## wurtzite GaN (P63mc), Al on Ga's site next to Ca on Ga's site, charge -1, atom: Ca with 4 N at 2.22 to 2.24 Å, part of the defect
r²SCAN ΔSCF results
remark: such values missed their lab check, which had only other elements
core-level Ca 2p binding-energy shift (relative to Ca on Ga's site at charge -1): 0.04 eV
initial-state part of the Ca 2p shift (relative to Ca on Ga's site at charge -1): 0.04 eV
final-state (screening) part of the Ca 2p shift (relative to Ca on Ga's site at charge -1): 0.00 eV